{"formula": "orthorhombic ErPtSi", "sg": "Pnma, #62", "case": "neutral vacant Pt site (Va_{Pt}), platinum chemical potential at its upper limit", "xc": "DFT (r2SCAN)", "formation energy [eV]": 3.4}